Computed values

free pair of neutral argon and manganese atoms, lowest electronic state found, spin-unrestricted
functional: scalar-relativistic PBE0
remark: unlike r2SCAN's
number of spin-up minus spin-down electrons with the atoms 1.5 Å apart: 5

oxygen atom at a regular site near the amorphous Al₂O₃/amorphous InGaZn₄O₇ interface, 6.4 Å into the amorphous InGaZn4O7 from interface 1, total charge +1, reaction: O-H → H on another O, sought towards the channel's middle
functional: hybrid DFT (HSE06)
remark: one path at one site in one model; not checked against measurements
activation barrier in the forward direction: 0.56 eV

clean molybdenum (110) surface, MoCl5 adsorbed on a full inhibitor layer of trichloro(propyl)silane (bound by Si(nPr)Cl3 → SiC3H7* + 3 Cl*; 2.0 per nm²), less one molecule per cell,, 1.54 nm² cell
functional: rev-vdW-DF2//r2SCAN+rVV10
remark: not checked against measurements; its electronic state is in doubt; the inhibitors move aside, over an unknown barrier; the reference layer relaxed to a lower form
ΔE_ads for the molecularly adsorbed state (negative = stable): -5.00 eV

gas-phase dissociative ionization e⁻ + HfCp2Br → HfCpBr⁺ + Cp + 2 e⁻
functional: ωB97M-V//ωB97X-D3(BJ)
remark: not checked against measurements
thermochemical reaction threshold ΔE(0 K): 11.09 eV